NaCoPdO4 (1 2 1) surface [Imma], nonmagnetic calculation by r²SCAN (remark: may be polar) => surface energy 1.36 J/m²
AuBS2 (0 0 1) surface [I-42d] by r²SCAN (remark: perhaps lowered by a distortion) => surface energy 0.16 J/m²
tellurium dioxide (1 0 1) surface [P41212] by r²SCAN => surface energy 0.47 J/m²
Hf2Al3 (0 1 0) surface [Fdd2] by r²SCAN => surface energy 2.14 J/m²
Cs2NaP3O9 [R3], (01-12) surface by r²SCAN (remark: perhaps lowered by a distortion) => surface energy 0.24 J/m²
MnIn [P4/mmm], (201) surface by r²SCAN => surface energy 0.91 J/m²
Mg3H4O (0001) surface [R-3m] by r²SCAN+rVV10 => surface energy 0.12 J/m²
Cs2GeTe3 (1 1 0) surface [C2/m] by r²SCAN+rVV10 => surface energy 0.21 J/m²
Ac2InGe2 (2 2 1) surface [P4/mbm] by GGA-PBEsol => surface energy 0.91 J/m²
Bi2Cu3PdO7 (1 0 -1) surface [P2/m] by r²SCAN (remark: may be polar) => surface energy 0.90 J/m²
Pb3GeO4 (4 1 1) surface [I-43m] by r²SCAN (remark: perhaps lowered by a distortion) => surface energy 0.02 J/m²
BaAg2O2 (1 0 0) surface [I41/amd] by r²SCAN (remark: may be polar) => surface energy 0.74 J/m²
CdNi2O4 (02-21) surface [R-3m] by r²SCAN => surface energy 1.00 J/m²
Nb3Mo4 (11-23) surface [R-3m] by r²SCAN => surface energy 3.15 J/m²
Na3BSe3 (1 1 -1) surface [C2/c] by r²SCAN => surface energy 0.23 J/m²
PbHfS3 (0 1 1) surface [Cmcm] by r²SCAN+rVV10 => surface energy 0.53 J/m²
HfB [R-3m], (01-18) surface by r²SCAN => surface energy 2.51 J/m²
Na4Pd2TeSe2S [Cm], (001) surface by r²SCAN+rVV10 => surface energy 0.29 J/m²
SrTa4O11 (11-22) surface [P6322] by r²SCAN => surface energy 1.27 J/m²
Li2CuIn2AlTe6 (1 1 0) surface [I-42d] by r²SCAN => surface energy 0.35 J/m²
Bi2Po5 (10-17) surface [R-3m] by r²SCAN+D4 => surface energy 0.28 J/m²
lutetium oxyhydride (0 1 1) surface [P21/c] by r²SCAN => surface energy 1.11 J/m²
Gd2Sn2O7 [Fd-3m], (111) surface by r²SCAN (remark: may be polar) => surface energy 1.66 J/m²
(B2P3H12)(BF4) [P1], (1 1 0) facet by r²SCAN+rVV10 => surface energy 0.12 J/m²
AlCl3 [I4132], (110) surface by r²SCAN => surface energy 0.10 J/m²
osarsite (OsAsS) [P21/c], (11-1) surface by r²SCAN => surface energy 1.57 J/m²
Al2PON3 [P21/m], (001) surface by r²SCAN => surface energy 1.44 J/m²
KGaAl2SnP4 (11-20) surface [R3m] by r²SCAN+rVV10 => surface energy 1.03 J/m²
BaPtSi2P (1 1 0) surface [I4mm] by GGA-PBEsol => surface energy 0.94 J/m²
zinc silicon arsenide (1 0 0) surface [P-4m2] by r²SCAN+rVV10 (remark: may be polar) => surface energy 0.94 J/m²
NaZnSnSb (1 0 1) surface [P21] by r²SCAN => surface energy 0.43 J/m²
InSbS3 (0 0 1) surface [P21/m] by r²SCAN+rVV10 => surface energy 0.13 J/m²